## CaTlSbCl6 (P312)
r²SCAN results
hole mass (harmonic mean over directions): 1.541 m_e

## HfMgO₆Y₂ (R3̄, rhombohedral)
GGA-PBEsol results
hole mass (harmonic mean over directions): 1.333 m_e
shear modulus (Hill average): 70.37 GPa
Young's modulus (Hill average): 175.2 GPa
elastic constant C11: 321.1 GPa
elastic constant C12: 125.7 GPa

## AsPRh₂Zr₂ (P4̄m2, tetragonal)
r²SCAN results
hole mass (harmonic mean over directions): 0.343 m_e

## Al5P2AsSb2 (I-4m2)
r2SCAN+SOC results
hole mass (harmonic mean over directions): 0.281 m_e

## CaI₄Li₂ (C2/m, monoclinic)
r²SCAN results
hole mass (harmonic mean over directions): 0.860 m_e

## CdGaNaO₄Zn (I4̄, tetragonal)
r2SCAN+rVV10 results
remark: doubtful: it relaxed to a cell whose proportions differ from the given one's by over 8%
hole mass (harmonic mean over directions): 0.687 m_e

## Ga₄InP₂Sb₃ (Imm2, orthorhombic)
HSE results
hole mass (harmonic mean over directions): 0.115 m_e
energy of mixing from InGa4Sb5 and InGa4P5 in the Imm2 structure: 51.08 meV/atom

## CuNa₂RbS₂ (I4/mmm, tetragonal)
mBJ results
remark: doubtful
hole mass (harmonic mean over directions): 2.634 m_e

## Br₄CaTl₂ (C2/m, monoclinic)
DFT-LDA results
remark: doubtful: it relaxed to a cell whose proportions differ from the given one's by over 8%
hole mass (harmonic mean over directions): 1.023 m_e

## KRb2Sc3Te6 (Cm)
DFT-LDA results
remark: doubtful
hole mass (harmonic mean over directions): 0.293 m_e

## CsKS (P4/nmm, tetragonal)
GGA-PBEsol results
hole mass (harmonic mean over directions): 1.620 m_e
shear modulus (Hill average): 7.68 GPa
Young's modulus (Hill average): 20.20 GPa
elastic constant C11: 30.52 GPa
elastic constant C12: 6.58 GPa

## Cs2SrOsO6 (Fm-3m)
r²SCAN results
remark: doubtful
hole mass (harmonic mean over directions): 3.905 m_e